DFT-PBE predicts that MgCuAl2 [Cmcm] has a density of states within about 0.4 eV of the Fermi level of 0.267 states/eV per atom.
DFT (LDA) predicts that a Fe dopant on a Ni site (next to 1 Au, 3 Cu, 6 Ni and 4 Sn) in Sn₂CuAuNi₄ [R-3m] (25% Fe) has a density of states within about 0.4 eV of the Fermi level of 0.763 states/eV per atom, a spin polarisation near the Fermi level of -36.17 %, a net spin moment of the cell of 2.122 μB and a largest spin moment on one atom of 1.989 μB.
DFT (LDA) predicts that Hf₂CS [R-3m] (remark: doubtful) has a density of states within about 0.4 eV of the Fermi level of 0.293 states/eV per atom.
SCAN gives a Sb dopant on a Zn site in ZnCuSTe [R3m] (25% Sb) a density of states within about 0.4 eV of the Fermi level of 0.397 states/eV per atom.
DFT-PBE predicts that a vanadium dopant on a Ti site in C54 TiSi₂ (25% V) has a density of states within about 0.4 eV of the Fermi level of 0.327 states/eV per atom.
LAK gives a neutral missing Nb atom in NbTiO₄ [Cmmm] (24-atom cell) (remark: doubtful) a density of states within about 0.4 eV of the Fermi level of 0.215 states/eV per atom.
DFT-PBEsol gives Ba2PrSbO6 [Fm-3m] a density of states within about 0.4 eV of the Fermi level of 0.630 states/eV per atom, a spin polarisation near the Fermi level of 99.44 % and a largest spin moment on one atom of 1.802 μB.
DFT-r2SCAN gives a Mg dopant on an In site in In₂CaSi₂ [P4mm] (12.5% Mg) (remark: doubtful) a density of states within about 0.4 eV of the Fermi level of 0.207 states/eV per atom.
DFT-PBE gives Ir at a substitutional site in Pd (1 in 27) (remark: doubtful: the average over energy may be far from the value at the Fermi level itself, and can even change the other way) a density of states within about 0.4 eV of the Fermi level of 1.563 states/eV per atom.
DFT-PBE predicts that GaAl7 [Cmmm] has a density of states within about 0.4 eV of the Fermi level of 0.383 states/eV per atom.
vdW-DF gives a Fe dopant on a Nb site in NbWS₃Te [P3m1] (1 in 4) (remark: doubtful) a density of states within about 0.4 eV of the Fermi level of 0.254 states/eV per atom.
WC predicts that a neutral missing Al atom in C15 Al₂Y (24-atom cell) has a density of states within about 0.4 eV of the Fermi level of 0.628 states/eV per atom.